Simulation summary

With BEEF-vdW, we obtain for Cd2SnYb (space group P4/mmm) a magnetic moment per atom of 0.00 μB/atom.
Calculations on Pb2SbTe (space group P4/nmm) with r²SCAN yield a magnetic moment per atom of 0.00 μB/atom.
With r²SCAN, we obtain for Be4NiTi (space group P-6m2) a magnetic moment per atom of 0.00 μB/atom.
With r²SCAN, we obtain for PTa (space group P63/mmc) a magnetic moment per atom of 0.00 μB/atom.
Calculations on RbPt4Si3 (space group P4/mmm) with r²SCAN yield a magnetic moment per atom of 0.00 μB/atom.
Calculations on Ir2MgPt (space group Imm2) with r²SCAN yield a magnetic moment per atom of 0.00 μB/atom.
Calculations on H4NPaY2 (space group R3m) with r²SCAN yield a magnetic moment per atom of 0.00 μB/atom.
Calculations on MgSiZr (space group Pnma) with PBEsol yield a magnetic moment per atom of 0.00 μB/atom.
Calculations on LiBeF3 (space group R-3) with r2SCAN+rVV10 yield a magnetic moment per atom of 0.00 μB/atom.
With HSE06+D3, we obtain for AuGaS3 (space group Pmma) a magnetic moment per atom of 0.00 μB/atom.
Calculations on F4LiMo (space group Cmmm) with r2SCAN+U (remark: the magnetic order is undecided) yield a magnetic moment per atom of 0.50 μB/atom.
With r²SCAN, we obtain for In6P7S28Y (space group I-4) a magnetic moment per atom of 0.00 μB/atom.
Calculations on CsGeI3 (space group R3m) with r²SCAN yield a magnetic moment per atom of 0.00 μB/atom.
Calculations on ISbZn2 (space group P-4m2) with r2SCAN+rVV10 yield a magnetic moment per atom of 0.00 μB/atom.
Calculations on β-O2Pb with rev-vdW-DF2 yield a magnetic moment per atom of 0.00 μB/atom.
With r²SCAN, we obtain for HoO2SbTh (space group P4/nmm) (remark: 4f moments left out) a magnetic moment per atom of 0.00 μB/atom.
With PBEsol, we obtain for AlReTi (space group I4mm) a magnetic moment per atom of 0.00 μB/atom.
With PBEsol, we obtain for monoclinic AlNbO4 a magnetic moment per atom of 0.00 μB/atom.
Calculations on KBa2SnS4Cl (space group I4/mcm) with r2SCAN+rVV10 yield a magnetic moment per atom of 0.00 μB/atom.
With r²SCAN, we obtain for MoO8V2 (space group Cm) a magnetic moment per atom of 0.00 μB/atom.
With r2SCAN+rVV10, we obtain for NbO6RbW (space group Imma) a magnetic moment per atom of 0.00 μB/atom.
With r2SCAN+rVV10, we obtain for Nb2CO2 (space group P-3m1) a magnetic moment per atom of 0.00 μB/atom.
With rev-vdW-DF2, we obtain for F6Hg3Te (space group R-3) a magnetic moment per atom of 0.00 μB/atom.
With r²SCAN, we obtain for AsPd2 (space group Cmc21) a magnetic moment per atom of 0.00 μB/atom.